With PBEsol, we obtain for tetragonal Cd2MoO8W (I-4, tetragonal) a calculated band gap of 2.5 eV.
Calculations on rhombohedral C4SnTa2Ti (R3m, rhombohedral) with PBEsol+DMFT yield a largest long-lived d-shell local moment in the paramagnetic state of 0.039 μ_B, a largest instantaneous d-shell magnetic moment of 1.481 μ_B and a quasiparticle mass enhancement factor m*/m_b of 1.018.